Nb7Sn (I4/mmm) (+2.4% biaxial strain in the (110) plane, other dimensions held) was studied in GFN1-xTB (tight binding), where its E(ε) − E(0) equals 14.43 meV per atom and its average in-plane stress (tensile positive) equals 4.615 GPa.

Within WC, InK<sub>2</sub> (P6/mmm) is found to have a mean atomic volume of 39.0 A^3/atom.

Within SevenNet-l3i5 (machine-learned potential), Au<sub>3</sub>Li<sub>2</sub>Er (P4/mmm) (remark: not the ground state) is found to have a lowest q = 0 optical phonon frequency ν<sub>opt</sub> (minus sign if imaginary) of 44.82 cm⁻¹.

Ta<sub>5</sub>ZrB<sub>6</sub> (C2/m) (-1% equibiaxial strain in (001)) was studied in GGA-PBEsol, where its mean atomic volume equals 12.1 A^3/atom.